ZrNbSn (#139) was studied in DFT-PBEsol, where its D(E) averaged from about 0.4 eV below to about 0.4 eV above E_F equals 0.607 states/eV per atom.

Experimentally, unstrained GaN (wurtzite, P63mc) has a band gap of 3.39 eV (298 K). wurtzite GaN (P63mc) (+3% shear strain between [0001] and [1-100]) was studied in hybrid DFT (HSE06), where its calculated smallest valence-to-conduction band gap at the same k-point equals 3.118 eV.